Simulation summary

At the r²SCAN level, substitutional Cl on Al sites at the Al3Sc(111)/TaN(0001) interface (WC-type TaN, Ta-terminated) (energetically preferred site, 0.87 nm² of interface per solute atom, 1:4 surface cells matched at 0°, mismatch strain of -1.6% and -1.6% taken up by TaN) (remark: an idealized interface, with no sites tried inside the TaN) shows a shortest Cl-Sc distance from the solute of 2.59 Å, a shortest Cl-Al distance from the solute of 2.87 Å, a Bader charge of the Cl solute of -0.97 e and a Voronoi volume of the Cl solute of 18.3 Å³.